1. NiMoGe in Pnma, orthorhombic: PET-OMat-S (machine-learned potential) E_form -0.18 eV atom⁻¹
2. Mo4TaTi in Cmmm, orthorhombic: GGA-PBEsol E_form -0.18 eV atom⁻¹